According to HISS, ScZrPSe (11-20) in R3m, rhombohedral (film 9.2 angstroms in thickness) has a work function of 3.4 eV.

At the r2SCAN level, a neutral W-on-Ta antisite in TaW4Mo in P21/m (24-atom cell) shows an average DOS within approximately ±0.4 eV of the Fermi level of 0.388 states/eV per atom.

According to r²SCAN+SOC, the (110) surface of MgInSnBi in P4mm (12.2 Å film) has an average DOS within approximately ±0.2 eV of the Fermi level of 0.434 states/eV per atom.

According to PBEsol, the (100) surface of La2Cr2CSi2 in I4/mmm (6.0 Å film) has a net magnetic moment μ of 0.3 μB/atom.

At the r2SCAN level, the Ir_{Al} defect in Ti2AlC MAX phase in P6_3/mmc, hexagonal (12.5% Ir substitution) shows an average DOS within approximately ±0.4 eV of the Fermi level of 0.496 states/eV per atom.

At the SevenNet-l3i5 (machine-learned potential) level, the O_{i}[0] defect in Ti3SiN2 in P6_3/mmc, hexagonal (relative to the pure elements, supercell of 48 atoms) shows a ΔE_f of -1.3 eV.

According to HSE06, a neutral N vacancy (site 3 of 5) in InGaN2 in Amm2 (32-atom cell, from the pure elements) (remark: doubtful: it includes the strain energy of another functional's geometry) has a ΔE_f of 1.9 eV.

At the rVV10 level, the Bi_{Te} defect in zirconium ditelluride in C2/m, monoclinic (1 of 24 replaced) shows an average DOS within approximately ±0.4 eV of the Fermi level of 0.382 states/eV per atom.

At the LDA level, the P_{N} defect (site 3 of 5) in InGa5N5Sb in P3m1, trigonal (1 of 15 replaced) (remark: doubtful: it includes the strain energy of another functional's geometry) shows an energy of substitution of 1.3 eV.

At the PBEsol level, the (110) surface of YPdAuIn in F-43m (9.6 Å film) shows a work function of 3.7 eV.

According to HSE06, Ca2Pd6Ge3 (10-10) in P-62m, hexagonal (film 12.6 angstroms in thickness) has an average DOS within approximately ±0.2 eV of the Fermi level of 0.349 states/eV per atom.

At the rev-vdW-DF2 level, ScInSe3 in Cmc2_1, orthorhombic shows a formation energy from the elements of -1.1 eV per atom.

At the PBEsol level, BiSF (11-20) in P6_3mc, hexagonal (film 4.0 angstroms in thickness) shows a calculated min. direct gap of 2.288 eV.

At the HISS level, Rb substituting for Cs in CsCaAt3 in P63/mmc (1 in 6) shows a calculated widest gap in the density of states around E_F of 3.810 eV and a calculated energy of the lowest unoccupied state relative to the highest occupied state of 3.810 eV.

According to SG4, the (010) surface of Ca2SiO4 in C2/c (11.0 Å film) (remark: doubtful: it includes the strain energy of another functional's geometry) has an E_surf of 0.6 J m⁻².

At the PBEsol level, Ti5Ru4Cu (101) in P4/m, tetragonal (film 11.1 angstroms in thickness) shows a work function of 3.6 eV.

According to TASK, NbMnRu2 in P4/mmm, tetragonal has an average DOS within approximately ±0.4 eV of the Fermi level of 0.522 states/eV per atom, a degree of spin polarisation around E_F of 56.94 % and a largest local spin magnetic moment μ_spin of 3.996 μ_B.

According to PBEsol, TiVMo2N4 (11-20) in P3m1, trigonal (film 7.0 angstroms in thickness) has an average DOS within approximately ±0.2 eV of the Fermi level of 0.569 states/eV per atom.

According to r2SCAN, the V_{Cr}[0] defect in WCrB in Immm, orthorhombic (relative to the pure elements, supercell of 30 atoms) has a ΔE_f of 2.4 eV.

At the HSE06+BSE level, Ga2NbPO8 in P-4 shows an E_b^exc of the direct-exciton ground state of 2.388 eV, an excitation energy of the lowest-lying bright excitonic state of 4.617 eV and a RI at 589 nm (incl. excitons) of 1.637.

According to sX-LDA, a neutral K interstitial in RbKPb2I6 in R3 (30-atom cell) has a calculated widest gap in the density of states around E_F of 2.431 eV and a calculated energy of the lowest unoccupied state relative to the highest occupied state of 0.000 eV.

According to HSE06, the Fe_{Co} defect in Co2Al3Si in Fd-3m, cubic (1 of 8 replaced) has an average DOS within approximately ±0.4 eV of the Fermi level of 0.201 states/eV per atom.

According to HISS, copper germanide (100) in I4/mmm, tetragonal (film 3.7 angstroms in thickness) has a calculated E_gap of 0.0 eV.

At the BLYP level, Ca2Zn3 (100) in Immm, orthorhombic (film 6.6 angstroms in thickness) shows an E_surf of 0.8 J m⁻².

At the rVV10 level, HfNbSe3Te in Pm shows a formation energy from the elements of -0.9 eV per atom.

At the r²SCAN+D3(BJ) level, Sb2Se3S in Cm shows a formation energy from the elements of -0.3 eV per atom.

At the HSE06 level, FeCoSn4 in I422, tetragonal shows a net magnetic moment μ of 0.6 μB/atom.

According to HSE06, In3GaP2Sb2 in R3m, rhombohedral has an average DOS within approximately ±0.4 eV of the Fermi level of 0.023 states/eV per atom.

At the PBEsol level, BeCdSn2As4 (100) in I-4, tetragonal (film 8.7 angstroms in thickness) shows a valence band maximum below the vacuum level of 4.7 eV.

At the SCAN+rVV10 level, the Ru_{Ir} defect in TiFeIrGa in F-43m, cubic (1 of 8 replaced) (remark: doubtful: it includes the strain energy of another functional's geometry) shows an energy of substitution of 0.7 eV.

At the r2SCAN level, VNi6Ge6 (10-11) in P6/mmm, hexagonal (film 11.3 angstroms in thickness) shows a mean NN distance of 2.402 Å, a slab thickness d between the centres of the outermost atoms of 10.13 Å and a min. internuclear distance of 2.325 Å.

According to HSE06, the (010) surface of Y6BSe3S2 in C2/m (5.9 Å film) has an average DOS within approximately ±0.2 eV of the Fermi level of 0.401 states/eV per atom.